First-principles data

SevenNet-0 (machine-learned potential) gives Cr2MoO9 in Cmmm a volume of 14 Å³/atom.
SevenNet-l3i5 (machine-learned potential) gives Sr2SnTiO6 in Pmm2 a volume of 13 Å³/atom.